SnGeSe2 [P21/m, monoclinic], two-dimensional crystal, 2 layers
functional: HSE06@PBE
CBM depth below vacuum: 3.8 eV

LiFeSTe [P3m1, trigonal]
functional: GGA-PBE
mean density of states in a window of roughly ±0.4 eV centred on EF: 0.822 states/eV per atom

In9Ga3Se6Te5S [P31m, trigonal]
functional: PBE+D3
remark: doubtful: it includes the strain energy of another functional's geometry
alloy formation enthalpy from the P3m1 parent compounds In3GaSe2S2 and In3GaSe2Te2: 0.006 meV/atom

LaPd2Ge2 [I4/mmm]
functional: r²SCAN
mean density of states in a window of roughly ±0.4 eV centred on EF: 0.535 states/eV per atom

CdHgTe2 [P3m1], (11-20) surface, 11.5 Å film
functional: DFT-LDA
ionization energy: 5.3 eV

Co2Al3 [C2/m, monoclinic]
functional: GGA-PBEsol
lattice parameter a: 8.588 angstrom
b: 2.737 angstrom
cell parameter along the c axis: 6.474 angstrom
density: 5.033 g cm⁻³
nearest-neighbor distance averaged over all atoms: 2.382 angstrom
cell angle beta (conventional cell): 120.4 degrees

SnGeO4 [P21/c, monoclinic], (010) face, 7.5 Å film
functional: MACE-MPA-0 (machine-learned potential)
E_surf: 1.2 J m-2

cubic barium metaplumbate [Pm-3m, cubic]
functional: GGA-PBEsol
lattice parameter a: 4.293 angstrom
density: 8.239 g cm⁻³
nearest-neighbor distance averaged over all atoms: 2.324 angstrom
average distance between Pb and its 6 nearest neighbours: 2.146 angstrom
observed: a = 4.273 Å (cubic perovskite), density = 8.3 g/cm³ (perovskite)

Ti2SiGeN4O2 [P1, triclinic]
functional: GGA-PBEsol
elastic-constant Debye temperature TD: 486.4 K

CuHFCl [R3m, rhombohedral], lead incorporated on the copper sublattice (PbCu), under -1% of biaxial strain in the (0001) plane (on the ordered crystal's own axes), 1 in 8
functional: PBE0
calculated energy separation between the highest filled and lowest empty states: 1.530 eV
maximum local spin moment: 0.168 μ_B

MgCd4Se3Te2 [R3m, rhombohedral], (11-20) face, 4.4 Å film
functional: MACE-MPA-0+D3(BJ) (machine-learned potential)
E_surf: 0.4 J m-2

Si3C2Ge [P3m1], Bi substituting for Ge, 1 in 4
functional: GGA-PBEsol
lattice parameter a: 3.307 angstrom
cell parameter along the c axis: 8.979 angstrom
mean dopant-site bond length (CN = 3): 2.324 angstrom
relative change in volume per atom: 2.782 %

Ti2GaSi, thin film exposing the (010) face, about 10 Å thick (on the ordered crystal's own axes)
functional: GGA-PBE
remark: doubtful: a missing or small moment may come from starting with too little spin, or none
WF: 4.2 eV

Hg2Mg3S4Se [R3m, rhombohedral], (11-20) face, 6.2 Å film
functional: GGA-PBEsol
nearest-neighbor distance averaged over all atoms: 2.441 angstrom
slab thickness between the outermost nuclei: 4.866 angstrom
minimum interatomic distance: 2.362 angstrom

BeAlB [F-43m, cubic], (110) face, 8.7 Å film
functional: PBE+D3(BJ)
remark: doubtful: it includes the strain energy of another functional's geometry
E_surf: 2.3 J m-2

Be5Zr [P6/mmm, hexagonal], neutral beryllium vacancy (VBe) (8-fold site), 54-atom cell
functional: r²SCAN
average outward displacement of the defect's nearest neighbors: 0.030 angstrom
largest host-atom relaxation distance: 0.078 angstrom